the HF-facilitated splitting of the Si–N linkage of Si(NH2)2F-NHSiH3 (a molecular model of silicon nitride) by water in aqueous media (3 further explicit waters, etchant at 1 mol/L, associative path) was studied in ωB97M-V/C-PCM//B3LYP-D4 (remark: this method missed its lab check), where its ΔG(INT6) vs. separated reactants (adduct, 25 °C) equals -46.2 kJ/mol, its Gibbs energy of the seventh transition state relative to the separated reactants (Si-N breaks, 25 °C) equals -33.5 kJ/mol and its Gibbs free energy of the product complex relative to the separated reactants at 25 °C equals -69.2 kJ/mol.